Computed values

Cd2SSe (R3m, #160) (+3% biaxial strain in (0001), no Poisson relaxation) was studied in PET-OMat-S (machine-learned potential), where its E_strain equals 16.37 meV atom⁻¹ and its mean biaxial stress (tension positive) equals 2.921 GPa.
Within DFT-r2SCAN, Al2BInN4 (P-42m, #111) (ε_biax = +2% in the (001) plane) is found to have an E_strain of 8.174 meV atom⁻¹ and a mean biaxial stress (tension positive) of 6.396 GPa.
Within r²SCAN+D3(BJ), P (P2/m) (+1% uniaxial strain along [010]) is found to have an E_strain of 1.095 meV atom⁻¹ and a uniaxial normal stress (compression negative) of 1.752 GPa.
Within DFT-PBEsol, CGaOY (R-3m, #166) (uniaxial strain ∥ [1-100]: -4.5%, transverse dimensions constant) is found to have an E_strain of 28.52 meV atom⁻¹ and a uniaxial normal stress (compression negative) of -15.64 GPa.
CdI2-type tin(IV) selenide (under +1.12% shear between [11-20] and [0001]) was studied in optB88-vdW, where its E_strain equals 0.082 meV atom⁻¹ and its shearing stress (τ) equals 0.093 GPa.
Within DFT (LDA), cadmium(II) telluride (ε_biax = -2% in the (110) plane) is found to have an E_strain of 5.913 meV atom⁻¹ and a mean biaxial stress (tension positive) of -1.406 GPa.
TiTaNbIr (F-43m) (-0.5% biaxial strain in the (001) plane) was studied in PET-MAD-S 1.6 (machine-learned potential), where its E_strain equals 0.780 meV atom⁻¹ and its mean biaxial stress (tension positive) equals -1.499 GPa.
Within PET-OMAD-S (machine-learned potential), L12 TaRh3 (Pm-3m) (-1.2% uniaxial strain along [110]) is found to have an E_strain of 2.610 meV atom⁻¹ and a uniaxial normal stress (compression negative) of -5.036 GPa.
Within revTPSS, aluminium nitride (ε_biax = -0.75% in the (11-20) plane) is found to have an E_strain of 1.501 meV atom⁻¹ and a mean biaxial stress (tension positive) of -2.973 GPa.
Within DFT-PBEsol, GaInMgO4 (R3m, #160) (ε_biax = -1% in the (0001) plane) is found to have an E_strain of 2.322 meV atom⁻¹ and a mean biaxial stress (tension positive) of -2.855 GPa.
Within TM, AsInSeZn (R3m, #160) (ε_biax = -1% in the (0001) plane) is found to have an E_strain of 1.895 meV atom⁻¹ and a mean biaxial stress (tension positive) of -1.190 GPa.
Cd4HgSeTe4 (I-4) (-1.2% uniaxial strain along [110]) was studied in PET-MAD-S 1.6 (machine-learned potential), where its E_strain equals 0.381 meV atom⁻¹ and its uniaxial normal stress (compression negative) equals -0.321 GPa.
GeSiO4 (Cmmm) (+4.5% shear strain between [001] and [100]) was studied in vdW-DF-cx, where its E_strain equals 11.48 meV atom⁻¹ and its shearing stress (τ) equals 9.149 GPa.
BeCl3Rb (Cmc21, #36) (+0.8% [001] uniaxial strain) was studied in DFT-r2SCAN, where its E_strain equals 0.188 meV atom⁻¹ and its uniaxial normal stress (compression negative) equals 0.278 GPa.
Within DFT-PBEsol, wurtzite AlP (P63mc) (-1.6% biaxial strain in the (0001) plane) is found to have an E_strain of 6.343 meV atom⁻¹ and a mean biaxial stress (tension positive) of -3.152 GPa.
GaN4PZn2 (I-4, #82) (ε_biax = +2% in the (001) plane) was studied in optPBE-vdW, where its E_strain equals 6.084 meV atom⁻¹ and its mean biaxial stress (tension positive) equals 4.375 GPa.
GaAlO2 (R-3m) (+1.2% uniaxial strain along [1-100]) was studied in DFT-HSE06, where its E_strain equals 1.529 meV atom⁻¹ and its uniaxial normal stress (compression negative) equals 3.938 GPa.
BeHgS4Zn2 (R3m, #160) (uniaxial strain ∥ [1-100]: +1.5%, transverse dimensions constant) was studied in DFT-PBEsol, where its E_strain equals 1.479 meV atom⁻¹ and its uniaxial normal stress (compression negative) equals 1.621 GPa.
Ga4O8Si (C2/m, #12) (ε_biax = +1.5% in the (001) plane) was studied in PET-OMAD-S (machine-learned potential), where its E_strain equals 4.671 meV atom⁻¹ and its mean biaxial stress (tension positive) equals 4.669 GPa.
Within OFR2, Si3Sn (Pmmn, #59) (ε_biax = -2.25% in the (010) plane) is found to have an E_strain of 13.42 meV atom⁻¹ and a mean biaxial stress (tension positive) of -3.932 GPa.
Within DFT-HSE06, Al2MoNi (Fm-3m, #225) (+3% biaxial strain in (001), no Poisson relaxation) (remark: doubtful) is found to have an E_strain of 26.73 meV atom⁻¹.
Within CHGNet 0.3.0+D3(BJ) (machine-learned potential), BiO4Rb2Sb (C2, #5) (+3% [100] uniaxial strain) is found to have an E_strain of 1.381 meV atom⁻¹ and a uniaxial normal stress (compression negative) of 0.682 GPa.
AsIn2P (P3m1, #156) (ε_biax = -1.2% in the (0001) plane) was studied in SevenNet-0 (machine-learned potential), where its E_strain equals 2.577 meV atom⁻¹ and its mean biaxial stress (tension positive) equals -1.259 GPa.
Within DFT (LDA), B3 beryllium selenide (ε_biax = -1.5% in the (001) plane) is found to have an E_strain of 3.725 meV atom⁻¹ and a mean biaxial stress (tension positive) of -2.348 GPa.